DFT results

[r2SCAN+rVV10] As2Se3 in non-crystalline form, reaction As-Se + H2 → As-H + H-Se of one molecule with one As-Se bond, with the unreacted molecule near a typical 2.42 Å bond between the As to be attacked (3 Se neighbors) and the leaving Se (2 As neighbors, bond angle 91°) (remark: a learned potential made the glass): Bader atomic charge Q of the attacked arsenic centre = 0.52 e, Bader effective charge of the departing Se atom = -0.34 e, Bader effective charge of the attacking H atom from the molecule = -0.02 e, QTAIM charge of the transferred H atom = -0.01 e
[harmonic transition-state theory on r2SCAN+rVV10//rev-vdW-DF2] reaction Al(N(CH3)2)I* → Al(N(CH3)2)* + I* on Al/Cu-terminated θ-CuAl2(101) (remark: the same calculation in rev-vdW-DF2 missed its lab check on barriers; the surface itself rearranges): base-10 logarithm of the forward reaction rate constant in s⁻¹ at 200 °C = 8.2, base-10 logarithm of the forward reaction rate constant in s⁻¹ at 300 °C = 8.9, base-10 logarithm of the forward reaction rate constant in s⁻¹ at 400 °C = 9.5, common logarithm of the rate constant of the back reaction in s⁻¹ per site, at 300 °C and unit coverages = 7.6
[r2SCAN+rVV10] amorphous La2Si2O7, reaction Si-O + HF → Si-F + H-O of one molecule with one Si-O bond, at one 1.66 Å bond picked as typical, with the attacked Si bonded to 4 O, and the leaving O to 2 Si at an angle of 118° to the bond, with the molecule beside it, before it reacts (remark: a learned potential made the glass; other bonds change too): separation between the Si under attack and the departing O = 1.68 Å, distance between the attacked Si and the F of the molecule = 2.69 Å, separation between the incoming molecule's F and the transferred H = 0.99 Å, separation between the departing oxygen and the hydrogen being transferred = 1.46 Å
[r2SCAN] a-In–Ga–Zn–O with cation ratio In:Ga:Zn = 1:2:1, In atom (bonded to 6 O; 3.51 Å from the defect) at interstitial H (charge +1; as a hydroxyl; nearest metals Ga at 2.4 Å, Zn at 2.6 Å, Ga at 2.7 Å, Ga at 3.3 Å and In at 3.4 Å) (remark: such values missed their lab check, which had only other elements; a learned potential made the glass): ¹¹⁵In quadrupolar coupling constant C_Q = 207 MHz, EFG asymmetry parameter η = 0.20
[rev-vdW-DF2] one rhodium atom incorporated on the aluminum sublattice in the outermost plane of the aluminum-terminated (100) face of RuAl: z(Rh) − z(top atoms of clean surface) = 0.29 Å, Rh offset from the lattice site = 0.29 Å, r(Rh–nearest Ru) = 2.65 Å, r(Rh–nearest Al) = 2.87 Å, atoms-in-molecules (AIM) charge of rhodium = -0.54 e, greatest distance moved by a host atom = 0.15 Å
[rev-vdW-DF2] bare hexagonal La2O3(0001), band of the antisymmetric Mo-O stretch of O bonded to La and Mo (2 modes per cell) at the reacting site after the step MoO2Cl2 → MoO2Cl* + Cl*, 1.2 nm² cell (remark: not checked against measurements; the product may have lower forms): per-cell infrared absorption intensity for light polarized normal to the surface = 0.9 km/mol
[PBEsol] 5-atom niobium cluster supported on bare β-Si3N4(0001), most stable structure located, not reacted with the substrate (remark: the same calculation in r2SCAN+rVV10 missed its lab check; an atom lies within the surface; a cluster reacted with the surface in this method; the surface is metastable, as it has a lower form; the flat form isn't level): E_f/atom, referenced to the bulk metal = 0.31 eV
[HSE06 ΔSCF on r2SCAN geometries] amorphous Ga-Zn oxide (Ga:Zn = 2:1), Zn atom (neighbours O at 1.85, 1.93, 2.05 and 2.09 Å; nearest metal Ga at 2.68 Å), defect-free, quenched sample 8 (remark: not checked against measurements; a learned potential made the glass): Zn 2p core-level binding energy shift relative to the Zn average in the defect-free film = -0.19 eV
[r2SCAN] trigonal YOF, rhodium at the yttrium position: shortest Rh–O bond length, q = +3 = 1.76 Å, displacement of Rh from the lattice site in charge state +3 = 0.27 Å, shortest Rh–O bond length, q = +2 = 1.84 Å, displacement of Rh from the lattice site in charge state +2 = 0.28 Å, shortest Rh–O bond length, q = +1 = 1.92 Å, displacement of Rh from the lattice site in charge state +1 = 0.26 Å
[harmonic transition-state theory on rev-vdW-DF2] *NH3 + *O → *NH2 + *OH on Rh(100) (remark: this method missed its lab check on barriers; the barrier may be too low, as DFT didn't follow the whole path): common logarithm of the rate constant of the forward reaction in s⁻¹ per site, at 200 °C and unit coverages = 6.6, common logarithm of the rate constant of the forward reaction in s⁻¹ per site, at 300 °C and unit coverages = 7.4, common logarithm of the rate constant of the forward reaction in s⁻¹ per site, at 400 °C and unit coverages = 7.9, common logarithm of the rate constant of the back reaction in s⁻¹ per site, at 300 °C and unit coverages = 7.1
[r2SCAN] Cd-doped InAlP2 (P-4m2, 1.4×10²¹ cm⁻³, 12.5% of In sites substituted), ordered alloy phase, periodic dopants in the neutral charge state, undoped r2SCAN lattice vectors, spin-orbit effects omitted (remark: the same calculation in HSE06 missed its lab check): conductivity effective mass of the undoped host with the same number of holes in the rigid-band model = 0.694 m₀, bare plasma frequency ω_p of the pristine host under rigid-band p-type doping to the same carrier density = 1.64 eV
[r2SCAN] Mo (Im-3m), ordered substitutional alloy with Si occupying 1/16 of the Mo sites, neutral Mo15Si supercell, space group Pm-3m, uniaxial tension along [100], transverse stresses relaxed: lateral strain ε_lat normal to the plane containing the load axis and [010] at 15% longitudinal tensile strain = -4.6 %
[LAK on r2SCAN geometries] am-In2O3, O atom (bonded to 4 In; 3.42 Å from the defect) at an O vacancy holding one H (charge -1; as H on metal; the missing O was bonded to 3 In; nearest metals In at 1.7 Å, In at 1.9 Å, In at 2.2 Å, In at 3.3 Å and In at 3.7 Å) (remark: such values missed their lab check; a learned potential made the glass; the structure isn't a minimum in HSE06; it may ionize in a larger cell; metals trap two of the electrons, and in HSE06 such forms are almost never as stable as charge +1): ¹⁷O quadrupolar coupling constant C_Q = -1.17 MHz
[HSE06] zircon-type HfSiO4, cobalt at the hafnium position, charge 0, spin 5/2, about Cs symmetry, nucleus: O with 1 Si at 1.63 Å, 1 Co at 1.98 Å and 1 Hf at 2.23 Å, 1.98 Å from the atom with the most spin: ¹⁷O principal hyperfine coupling constant (smallest in magnitude) = -11.1 MHz, intermediate-magnitude principal value of the ¹⁷O hyperfine tensor = -15.2 MHz, ¹⁷O HFC principal value A_ii (greatest in magnitude) = -20.1 MHz, core-polarisation term of the isotropic ¹⁷O HFCC = 2.83 MHz
[RPBE//rev-vdW-DF2] Ti(N(CH3)2)Cl adsorbed on Si/Ti-terminated Ti5Si3(0001) (remark: the same calculation in rev-vdW-DF2 missed its lab check; the program warned about an electronic state): formation energy w.r.t. Ti(s) + CH4(g) + NH3(g) + HCl(g) + H2(g) = -0.64 eV
[LAK on r2SCAN geometries] a-In-Ga-O (cation ratio In:Ga = 1:2), In atom (with a share of the trapped electrons; neighbours O at 2.11, 2.13, 2.16 and 2.30 Å; nearest metal In at 2.77 Å; 2.87 Å from the defect) at interstitial H (charge -1; as a hydroxyl; nearest metals Ga at 2.4 Å, Ga at 2.4 Å, Ga at 2.5 Å, Ga at 2.7 Å and In at 2.9 Å) (remark: such values missed their lab check, which had only other elements; a learned potential made the glass; metals trap two of the electrons, and in HSE06 such forms are almost never as stable as charge +1; includes a lasting rearrangement of the glass; the sign means little, as η is near 1): ¹¹⁵In quadrupolar coupling constant C_Q = -210 MHz, EFG asymmetry parameter η = 0.84